We ran optPBE-vdW on tetragonal InNSc₂Ti [P4/mmm] (remark: doubtful: the cell and its end members may not have kept one structure) and found that its Ti₃InN–Sc₃InN mixing energy (Pm3̄m endmembers as reference) is 23.84 meV atom⁻¹.